the gas-phase dissociative electron attachment e⁻ + BF3(NCMe) → BF2(NCMe) + F⁻ (NCMe: acetonitrile) was studied in ωB97M-V//ωB97X-D3(BJ) (remark: not checked against measurements), where its thermochemical threshold energy at 0 K equals 2.55 eV.
An O atom (neighbours Ga at 1.82 Å (which has 4 O), Zn at 1.90 Å (4 O), Ga at 2.06 Å (5 O)) in amorphous 1:3:6 indium-gallium-zinc oxide (pristine, quenched model 3, 1 eV broadening, energies calibrated against the measured ZnO peak) was studied in LAK with a full core hole on r²SCAN geometries (remark: such values missed their lab check; a learned potential made the glass), where its onset of the O K-edge absorption (where the cross-section reaches 0.25 Mb) equals 531.78 eV, its centroid of the O K-edge absorption (over 528 to 548 eV) equals 538.72 eV, its peak energy of the O K-edge absorption (1st of 5 peaks) equals 533.8 eV, its peak energy of the O K-edge absorption (2nd of 5 peaks) equals 537.3 eV, its peak energy of the O K-edge absorption (3rd of 5 peaks) equals 539.5 eV and its peak energy of the O K-edge absorption (4th of 5 peaks) equals 541.8 eV.
An arsenic interstitial defect (As_i) in cubic diamond (carbon) (defect charge +1, spin moment 2 μ_B, concentration 1·10²⁰ cm⁻³, neglecting scattering by free electrons and holes) was studied in PBEsol (partly with r²SCAN force constants) + T-matrix and Boltzmann transport (remark: the same calculation in r2SCAN missed its lab check on dopants that give free carriers; leaves out scattering by the defect's spin or reorientation; from a small supercell, whose images affect the defect strongly), where its lattice thermal conductivity at 200 K equals 639 W/(m K), its lattice thermal conductivity at 400 K equals 359 W/(m K) and its lattice thermal conductivity at 600 K equals 328 W/(m K).
Within DFT-PBEsol, HfO2 + 3.12 at.% Ca (cation basis), orthorhombic Pbca, antipolar, with 1.56% of O sites empty to balance the dopant charge (in-plane lattice fixed to the polar phase's (111) plane at +2% biaxial strain, most stable orientation of this phase, one Hf31CaO63 special quasirandom structure) (remark: not checked against measurements) is found to have a shortest edge of the pseudocubic cell of 5.055 Å, a middle edge of the pseudocubic cell of 5.099 Å and a longest edge of the pseudocubic cell of 5.274 Å.
Within dielectric-dependent range-separated hybrid r²SCAN, CH substituting for Te in freestanding monolayer 2H-MoTe2 (remark: a charge is only barely stable) is found to have a most stable charge with Fermi level in mid gap of -1 e, a highest stable charge of 1 e and a lowest stable charge of -1 e.
gaseous CH2FBr (name: bromofluoromethane) was studied in PBE0-D3(BJ)//ωB97X-D3(BJ), where its vertical ionization energy equals 10.81 eV and its adiabatic ionization energy equals 10.66 eV.
Within HSE06 ΔSCF on r²SCAN geometries, an arsenic-site vacancy (V_As) in B3 aluminum arsenide (charge +3, atom: As with 4 Al at 2.39 to 2.51 Å, 4.1 Å from the defect) (remark: such values missed their lab check) is found to have a core-level As 3d binding-energy shift (relative to the perfect crystal) of 1.02 eV.
Within a mean-field microkinetic model on optB88-vdW//rev-vdW-DF2 (worse than guessing on published processes), thermal ALD of Rh on Rh(211) from Rh(C2H4)2(acac), then H2O (doses: 10 Pa for 2 s then 100 Pa for 10 s, with 5 s purges, acac: acetylacetonate) (remark: this model missed its lab check; every site acts as a step edge in the model; the model has no sink for the precursor's carbon, so any that stays limits growth; no sign that the precursor is stable; saturation is unsure, as dense layers rebuild the surface) is found to have a highest temperature of the ALD window (scanned from 50 to 400 °C) of 400 °C.
Within DFT-r2SCAN, molybdenum disilicide (space group #139) (C11b phase, tensile loading in the [100] direction with the other stresses relaxed, hydrostatic pressure fixed at 8 GPa, stress and strain measured from the hydrostatically loaded state) (remark: past the first instability in r2SCAN) is found to have a strain enthalpy (at 15% tensile strain) of 290.0 meV/atom, a strain enthalpy (at 16% tensile strain) of 321.6 meV/atom, a strain enthalpy (at 17.5% tensile strain) of 372.8 meV/atom and a strain enthalpy (at 20% tensile strain) of 444.5 meV/atom.
An O atom (neighbours Ga at 1.81 Å (which has 4 O), Zn at 1.89 Å (3 O), Zn at 1.97 Å (4 O); 2.97 Å from the defect) at an O vacancy holding one H (charge +1; as H on metal; the missing O was bonded to 2 Ga and 2 Zn; nearest metals Zn at 1.6 Å, Zn at 2.2 Å, Ga at 2.3 Å, Ga at 2.6 Å and Ga at 3.5 Å) in amorphous InGaZnO4 (cooled at 3 K/ps) was studied in HSE06 on r²SCAN geometries (remark: such values missed their lab check; a learned potential made the glass), where its quadrupole coupling C_Q of ¹⁷O equals 5.04 MHz and its field-gradient asymmetry η equals 0.31.
a T-phase (P42/nmc) ZrO2 (110) film with 6 layers of metal ions and vacuum on both sides (planes indexed in a 3.6 × 3.6 × 5.2 Å lattice, strained by -3% along both in-plane axes, bare surfaces) was studied in r²SCAN+rVV10 (remark: not checked against measurements; it may have no barrier to the lower form; only metastable; the k-mesh can miss a band edge), where its ionisation energy (mean of both faces) equals 7.84 eV, its electron affinity (mean of both faces) equals 3.87 eV and its computed band gap (counting any surface states) equals 3.98 eV.
Within r²SCAN+rVV10, a free-standing (0001) film of 3 cation layers cut from wurtzite (P63mc) ZnO (2×2 cell, with 2 × (OH⁻ added on the positive face and H⁺ added on the negative face) per 36 Å² cell) (remark: not checked against measurements) is found to have a surface energy (mean of both faces, relative to the crystal and free H2O at 0 K) of 0.61 J/m² and an energy relative to the bulk wurtzite (P63mc) phase and free H2O at 0 K of 228.5 meV per cation.
Within r²SCAN+rVV10, a C atom (bonded to 3 H and Si, and to Ti of the surface; one of 2 alike) of intact adsorbed SiMe3(NHSiMe3) on bare C54-TiSi2(001) (coverage 0.64 per nm²) (remark: the thin slab distorts; the surface is metastable, as it has a lower form; a bond of the surface opens) is found to have a shortest bond length C-H of 1.09 Å, a longest bond length C-H of 1.10 Å, a bond length C-Si of 1.89 Å, a bond length C-Ti (to the surface) of 2.55 Å and a height above the adsorbate-free surface's top heavy atom of 2.6 Å.
Within r²SCAN+rVV10, a gain peak (mostly the O-H stretch of hydrogen-bonded OH bonded to Si) in the infrared difference spectrum (after less before, reacting groups only, field normal to the surface, 20 cm-1 line width) of the step O-H* + O-SiCl3* → (O)2SiCl2* + HCl (earlier: SiCl4 binds at O-H and loses Cl as HCl) on SiO2 (amorphous, surface OH: 4.1 nm⁻²) (1.5 nm² surface cell) (remark: not checked against measurements; one small patch, and a learned potential made the glass; the product may have lower forms) is found to have an infrared intensity gained (per cell, as that of one line of the same height) of 4.5 km/mol.
wurtzite GaN containing 8.33 at.% lanthanum relative to total cations ((0001) film, -1% epitaxial strain, one Ga44La4N48 SQS supercell) was studied in DFT-r2SCAN (remark: not checked against measurements), where its longitudinal sound speed along c at open circuit equals 7.50 km/s.
Within HSE06 on r²SCAN+rVV10 geometries, the (100) 180° DW in polar Pca21-phase HfO2 (half-cell-shifted polar layers with the tetragonal pattern kept, -1% in-plane biaxial strain, plane ⊥ polar axis) (remark: not checked against measurements; no true barrier, as the top lies below an end in this method) is found to have a barrier for the whole wall to move one step (with oxygen staying in its cation tetrahedron) of -0.8 mJ/m².